DFT results

Formula	Case	Theory	Remark	Lower bound of log10 of the TiN(100)-to-SiO2 uptake-rate ratio at 250 °C	Upper limit of log10 of the uptake rate on TiN(100) over that on SiO2 at 250 °C
bare TiN(100) versus amorphous SiO2 with 4.1 OH per nm²	initial uptake of (2,4-dimethylpentadienyl)(ethylcyclopentadienyl)ruthenium after the inhibitor (dimethylamino)trimethylsilane (100 Pa; a full layer wherever it stays), 10 Pa precursor partial pressure	transition-state theory on optB88-vdW//r2SCAN+rVV10 (no better than guessing on published processes)	r2SCAN+rVV10 missed its lab check on sticking probabilities; first steps on ideal surfaces, not a film's selectivity; one patch of a glass that a learned potential made; the limits are for a further step that takes 1 s or no time; the slab has a lower form; this approach missed its lab check on selectivity; uptake on SiO2 is rough; uptake on TiN(100) may be too high	16.2	18.0